r2SCAN with hybrid band edges run on amorphous Ta0.8Zn0.2O2.2 on GaN (remark: a learned potential made the glass) finished: hole barrier = 1.047 eV
dielectric-dependent PBE0 run on a-Ga₀.₈Mg₀.₂O₁.₀₂N₀.₂₅–4H-SiC interface (remark: a learned potential made the glass) finished: calculated insulator gap = 3.982 eV